Simulation summary

RaPbSe2 (space group R-3m) by PET-MAD-S 1.6 (machine-learned potential) -> shear modulus (VRH average) 22.09 GPa, VRH-averaged elastic modulus E 56.10 GPa, C11 70.00 GPa, C12 24.14 GPa, C13 29.05 GPa, C33 61.51 GPa
FeZnSn2O6 (space group R3) by PBEsol+SOC -> net magnetic moment μ 0.41 μB per atom
L10 VPt by RPA@PBEsol (remark: doubtful: it includes the strain energy of another functional's geometry) -> energy relative to the Pmma phase 17.96 meV per atom
LuSbO4 (space group I4_1/a), same cell size and shape as LaSbO4 by HSE -> mean distance to the closest neighbouring atom 2.000 Å, average Lu-site bond length (8 nearest neighbors) 2.479 Å
Ti3NbRu4 (space group Pmmm) by GGA-PBEsol -> bulk modulus 240 GPa
Cs2Hg3Sn2S8 (space group P-1) by HSE12s -> calculated bandgap energy 2.81 eV
Rb2GeSeTe (space group P2_1/m), same cell size and shape as K2GeSeTe by DD-RSH-CAM -> calculated bandgap energy 1.76 eV
Cu3NbSe3Te (space group R3m) by vdW-DF-C09 -> direction-averaged hole mass mh (harmonic mean) 0.523 mₑ
TaPd2Zn (space group Fmmm) by GGA-PBEsol (remark: doubtful: it relaxed to a cell whose proportions differ from the given one's by over 8%) -> atomic volume 14.8 Å³/atom
Nb2Si (space group I4/mcm) by r²SCAN (remark: without LO-TO splitting) -> highest phonon wavenumber at q = 0 (without LO–TO splitting) 420 1/cm
HfSc5Ru4Ga2 (space group I4/mmm) by GGA-PBEsol -> near-Fermi-level density of states (DOS, window half-width ≈ 0.4 eV) 0.430 states/eV per atom, shear modulus (VRH average) 68.45 GPa, VRH-averaged elastic modulus E 175.4 GPa, largest normal-mode wavenumber at the simulation cell's Brillouin-zone center 303.7 1/cm, E_mix (ref. Sc3Ru2Ga and Hf3Ru2Ga, both P4/mmm) -45.44 meV per atom, Poisson's ratio from the Hill-averaged bulk and shear moduli 0.281
Zr2ReRh (space group P4/mmm) by LAK -> near-Fermi-level density of states (DOS, window half-width ≈ 0.2 eV) 0.279 states/eV per atom
ordered Mg0.25Zn0.75Te (space group P-43m), +3% (110) biaxial strain by LDA -> atomic volume 30.3 Å³/atom
W3MoSe2Te6 (space group P3m1), +1.2% uniaxial strain along [1-100] by r2SCAN+rVV10 -> atomic volume 24.5 Å³/atom
ZrRuRhGa (space group F-43m) by PBEsol+DMFT -> maximum dynamically screened moment of a d shell in the paramagnetic state 0.022 Bohr magnetons, largest instantaneous d-electron local moment 1.441 Bohr magnetons, m*/m_band 1.108
LiBaAs (space group P6_3/mmc) by LDA -> calculated minimum vertical band gap 0.837 eV